Computed values

GaCl3 adsorbed on a full inhibitor layer of butanethiol (bound by BuSH → C4H9S* + ½ H2; 5.6 per nm²) on TiN(100) (clean surface) (1.78 nm² cell) was studied in transition-state theory on r2SCAN+rVV10 (remark: not checked against measurements; the reference layer relaxed to a lower form; with estimated vibrations), where its log10 of the rate constant of molecular desorption in s⁻¹ (150 °C) equals 12.5.
Within transition-state theory on r2SCAN+rVV10, tricarbonyl(trimethylenemethane)ruthenium adsorbed on a full inhibitor layer of octylphosphonic acid (bound by OctPO3H2 + OH* → PC8H18O3* + H2O; 4.1 per nm²), less one molecule per cell, on amorphous SiO$_{2}$ with 4.1 OH per 100 Å² of surface (1.45 nm² cell) (remark: not checked against measurements; one patch of a glass that a learned potential made; the reference layer relaxed to a lower form; the slab has a lower form; with estimated vibrations) is found to have a log10 of the rate constant of molecular desorption in s⁻¹ (150 °C) of 12.2.
HfI4 adsorbed on a full inhibitor layer of bis(dimethylamino)dimethylsilane (bound by SiMe2(NMe2)2 + H* → SiC4H12N* + C2H7N; 1.7 per nm²), less one molecule per cell, on amorphous HfO$_{2}$ with 6.7 OH per 100 Å² of surface (1.19 nm² cell) was studied in transition-state theory on r2SCAN+rVV10 (remark: not checked against measurements; one patch of a glass that a learned potential made; with estimated vibrations), where its log10 of the rate constant of molecular desorption in s⁻¹ (150 °C) equals 2.9, its log10 of the rate constant of molecular desorption in s⁻¹ (250 °C) equals 6.0 and its log10 of the rate constant of molecular desorption in s⁻¹ (350 °C) equals 8.0.
(tert-butylimido)tris(dimethylamido)tantalum adsorbed on a full inhibitor layer of butanethiol (bound by BuSH → C4H9S* + ½ H2; 5.7 per nm²) on bare Ru(0001) (1.57 nm² cell) was studied in transition-state theory on optB88-vdW//r2SCAN+rVV10 (remark: not checked against measurements; with estimated vibrations), where its log10 of the rate constant of molecular desorption in s⁻¹ (150 °C) equals 9.4, its log10 of the rate constant of molecular desorption in s⁻¹ (250 °C) equals 11.4 and its log10 of the rate constant of molecular desorption in s⁻¹ (350 °C) equals 12.8.